Simulation summary

the (11-20) WC-type MoN surface (4.3 Å slab) was studied in LDA, where its workfunction equals 4.24 eV. In the lab, MoN (phase not stated) shows a work function of 5.33 eV (capacitor top electrode material). the (101) L10 PtPd surface (9.0 Å slab) was studied in EAM (force field), where its surface energy equals 1.90 J/m^2. MgCo6Si5Ge in P-6m2 was studied in PBEsol, where its DOS within ~0.4 eV of E_F equals 0.485 states/eV per atom. Within HSE06@PBE, a slab cut parallel to the (100) plane of Mg3H2Cl4 (slab thickness of about 7 Å, indexed in the ordered cell, Cl atoms nearest the surface replaced with I) is found to have an IP of 6.22 eV. Within rSCAN, a sheet of InGaSTe (remark: doubtful) is found to have an electron affinity of 3.77 eV. the (110) zinc blende AlAs surface in F-43m (18.1 Å slab) was studied in PBEsol, where its surface energy equals 0.81 J/m^2. 1T-TiS2 ((0001) biaxial strain, ε_∥ = +3%) was studied in PBE+D3(BJ), where its DOS within ~0.4 eV of E_F equals 0.206 states/eV per atom. Within r²SCAN+D3(BJ), a free-standing 2D crystal of Ga2SeS in P3m1 (1L) is found to have a cleavage energy E_cl of 0.26 J/m^2. the (110) α-SnS surface in Pnma (3.8 Å slab) was studied in HSEsol, where its electron affinity equals 4.19 eV. When SnS (Pnma) is measured, the electron affinity is 3.65 eV (single crystal, 300 K, XPS and IPES). Within PET-OMAD-S (machine-learned potential), Sn_As in Ga3NPAs in P3m1 (1 of 4 replaced) is found to have an energy of substitution of 1.34 eV. Within WC, RbNaO2 in Pmmn is found to have an electron effective mass m* of 0.91 m_0. Within r2SCAN, the (11-20) surface of AlBN2 in R3m (8.5 Å film) is found to have an IP of 5.19 eV.